With HSE06 ΔSCF on r²SCAN geometries, we obtain for a Zn atom (neighbours O at 1.87, 1.94 and 1.96 Å; nearest metal Zn at 2.85 Å; 2.32 Å from the defect) at interstitial H (charge +1; as a hydroxyl; nearest metals Zn at 2.3 Å, Zn at 2.3 Å, Ga at 2.4 Å, Zn at 2.5 Å and Ga at 3.0 Å) in amorphous gallium-zinc oxide (1:1 Ga:Zn) (remark: not checked against measurements; a learned potential made the glass; without the cell's charged background, about 0.2 eV higher per unit of positive charge) a ΔBE(Zn 2p) relative to the Zn mean in the defect-free film of 0.94 eV.